formula	space group	method	result
LaCoAg	Pmma	r²SCAN	worst-axis resistivity scaling figure of merit ρ0 × λ 33.9 ×10⁻¹⁶ Ω m²
AlTeS2	R-3m, No. 166	r²SCAN	electronic density of states at the Fermi level N(EF) 0.27 per eV per atom
intermetallic CrNiPd4	C2/m, No. 12	r²SCAN	shortest Ni–Pd bond length 2.66 Å; shortest Cr–Pd bond length 2.67 Å
intermetallic Pd9PtZn2	P4/mmm, No. 123	r²SCAN	electronic density of states at the Fermi level N(EF) 1.22 per eV per atom
Mg4RbAs2P	P4/mmm, No. 123	r2SCAN+rVV10	E above hull 26 meV/atom; crystal binding energy relative to isolated atoms 3.02 eV atom⁻¹; volumetric mass density 3.02 g/cc
cesium gold bromide CsAuBr2	R-3m, No. 166	r2SCAN+rVV10	electron effective mass for density of states calculations 0.70 m_e; effective density of states in the conduction band at 300 K 1.5e+19 cm⁻³; gap to the next-higher conduction band 2.56 eV; effective mass of a hole (m*h) 2.3 m_e; hole density-of-states effective mass 4.7 m_e; effective density of states at the valence band edge at 300 K 2.5e+20 cm⁻³
Tl3Br7F	Cm	r2SCAN+rVV10	shortest Tl–F bond length 2.35 Å; shortest Tl–Br bond length 2.68 Å
scandium manganese carbide Sc2Mn17C2	C2/m, No. 12	r²SCAN	E_form -0.04 eV atom⁻¹
intermetallic PdAgAuIn	I-4m2, No. 119	r²SCAN	elastic shear modulus 23.9 GPa; elastic modulus 67.4 GPa; ν 0.41; volumetric mass density 12.6 g/cc; bulk modulus 129 GPa; universal anisotropy 4.0
Eu2O2Cl	P-3m1, No. 164	HSE06	theoretical band gap Eg 0.00 eV
CaTaIr	P4/nmm	r²SCAN	intraband plasma frequency 3.99 eV; √⟨v_F²⟩ 4.99 ×10⁵ m/s; λ × ρ0 16.0 ×10⁻¹⁶ Ω m²; lowest free-carrier plasma energy 1.99 eV; maximum Drude plasma frequency 4.69 eV; product of bulk resistivity and mean free path (ρ0λ) along the optimal axis 11.7 ×10⁻¹⁶ Ω m²
hafnium nickel silicide HfNi6Si4	P-6m2, No. 187	r²SCAN	real part of the relative permittivity at 633 nm 4.2; imaginary part of the dielectric function at 633 nm 19
NaInHfF6	P-31c	r2SCAN + spin-orbit coupling	spin-orbit-induced spin splitting in the valence band 0.00 meV; VB spin-splitting coefficient α 0.00 eV Å; conduction band spin-splitting energy 0.00 meV; k-linear conduction-band spin-splitting coefficient 0.00 eV Å
strontium aluminum silicide Sr3Al2Si4	C2/m, No. 12	r²SCAN	electronic density of states at the Fermi level N(EF) 0.36 per eV per atom
Mg3AgGa2	P4/mmm	r²SCAN	electronic density of states at the Fermi level N(EF) 0.29 per eV per atom
Bi2FeSnO6	P21/c	r2SCAN+U shifted to the HSE06 gap	refractive index at 589 nm for light polarized along b 2.46; refractive index (589 nm, 17° from c) 2.51; index of refraction at 589 nm along a principal axis tilted 17° from a 2.53